[r2SCAN] IrAl (Pm-3m, no. 221), vacancy-assisted Bi migration, on the Ir sublattice, in a pair with one Ir vacancy (remark: this method missed its lab check; the ideal crystal is unstable in this method; may not be converged with the cell's size; an upper bound): activation energy of diffusion at a fixed vacancy concentration = 3.78 eV